| Compound | Case | Functional | Remark | Result |
|---|---|---|---|---|
| amorphous HfO2 with 6.7 OH per 100 Å² of surface | reaction C2H3O2* + H2O → AcOH + OH* at a full inhibitor layer of acetic acid (bound by AcOH + OH* → C2H3O2* + H2O; 6.7 per nm²), at a gas pressure of 10 Pa, in a 1.19 nm² simulation cell | transition-state theory on r2SCAN+rVV10 | this method missed its lab check on layers' densities and losses; a lower path may exist; an unconfirmed saddle; one patch of a glass that a learned potential made; the loss may only thin the layer; the top comes before the co-reactant splits; with estimated vibrations | log10 of the net rate per site in s⁻¹, ignoring competing reactions (150 °C) -5.7; log10 of the net rate per site in s⁻¹, ignoring competing reactions (250 °C) -3.6; log10 of the net rate per site in s⁻¹, ignoring competing reactions (350 °C) -2.3; log10 of the net rate per site in s⁻¹, ignoring competing reactions (450 °C) -1.4 |
| methylated a-SiO2 (SiOCH model) with 2.8 Si-CH3 and 1.4 OH per nm² | reaction O-[C3H9Si]* + SiH(NMe2)3 → O-SiH(NMe2)2* + [C3H9Si]NMe2 (SiH(NMe2)3 = tris(dimethylamino)silane) at a full inhibitor layer of (dimethylamino)trimethylsilane (bound by SiMe3(NMe2) + H* → SiC3H9* + C2H7N; 0.7 per nm²), at a gas pressure of 10 Pa, in a 1.45 nm² simulation cell | transition-state theory on ωB97M-V//r2SCAN+rVV10 | not checked against measurements; from a constrained structure, not a true saddle; one patch of a glass that a learned potential made; the slab may have a lower form; with estimated vibrations | log10 of the net rate per site in s⁻¹, ignoring competing reactions (150 °C) -15.5; log10 of the net rate per site in s⁻¹, ignoring competing reactions (250 °C) -13.2; log10 of the net rate per site in s⁻¹, ignoring competing reactions (350 °C) -11.6 |
| pristine W(110) | reaction Zr(NMe2)4 → Zr(NMe2)3* + NMe2* (Zr(NMe2)4 = tetrakis(dimethylamido)zirconium) at a full inhibitor layer of aniline (bound by aniline → C6H6N* + ½ H2; 2.7 per nm²), at a gas pressure of 10 Pa, in a 1.48 nm² simulation cell | transition-state theory on optB88-vdW//r2SCAN+rVV10 | not checked against measurements; an unconfirmed saddle; the product can fall back, so it assumes a further step that takes 1 s; with estimated vibrations | log10 of the net rate per site in s⁻¹, ignoring competing reactions (150 °C) -18.6; log10 of the net rate per site in s⁻¹, ignoring competing reactions (250 °C) -16.4; log10 of the net rate per site in s⁻¹, ignoring competing reactions (350 °C) -16.1 |
| pristine Cu(111) | reaction Hf(MeCp)2Me2 → C14H19Hf* + H* (by C-H scission; Hf(MeCp)2Me2 = dimethylbis(methylcyclopentadienyl)hafnium) at a full inhibitor layer of butanethiol (bound by BuSH → C4H9S* + ½ H2; 6.1 per nm²), less one molecule per cell,, at a gas pressure of 10 Pa, in a 1.48 nm² simulation cell | transition-state theory on optB88-vdW//r2SCAN+rVV10 | not checked against measurements; a product has no bond to the surface, and might desorb; an unconfirmed saddle; assumes that the H is carried off; with estimated vibrations | log10 of the net rate per site in s⁻¹, ignoring competing reactions (150 °C) -25.8; log10 of the net rate per site in s⁻¹, ignoring competing reactions (250 °C) -21.0; log10 of the net rate per site in s⁻¹, ignoring competing reactions (350 °C) -17.7 |
| clean (100) surface of TiN | reaction MoO2Cl2 → MoO2Cl* + Cl* at a full inhibitor layer of hexafluoroacetylacetone (enol) (bound by Hhfac → C5HO2F6* + ½ H2; 2.8 per nm²), less one molecule per cell,, at a gas pressure of 10 Pa, in a 1.78 nm² simulation cell | transition-state theory on r2SCAN+rVV10 | not checked against measurements; its electronic state is in doubt; the product can fall back, so it assumes a further step that takes 1 s; with estimated vibrations | log10 of the net rate per site in s⁻¹, ignoring competing reactions (250 °C) -3.9; log10 of the net rate per site in s⁻¹, ignoring competing reactions (400 °C) -2.8; log10 of the net rate per site in s⁻¹, ignoring competing reactions (550 °C) -2.1 |
| bare Ru(0001) | reaction [C4H9S]* + Si(OH)(OtBu)3 → OH* + [C4H9S]Si(OtBu)3 (Si(OH)(OtBu)3 = tris(tert-butoxy)(hydroxy)silane) at a full inhibitor layer of butanethiol (bound by BuSH → C4H9S* + ½ H2; 5.7 per nm²), less one molecule per cell,, 1.57 nm² cell, gas at 10 Pa | transition-state theory on optB88-vdW//r2SCAN+rVV10 | not checked against measurements; a surface atom is drawn up, over an unknown barrier; an inhibitor lifts off the surface, over an unknown barrier; from a constrained structure, not a true saddle; the final products' energy is unknown; with estimated vibrations | log10 of the net rate per site in s⁻¹, ignoring competing reactions (150 °C) -71.5; log10 of the net rate per site in s⁻¹, ignoring competing reactions (250 °C) -58.3; log10 of the net rate per site in s⁻¹, ignoring competing reactions (350 °C) -49.3 |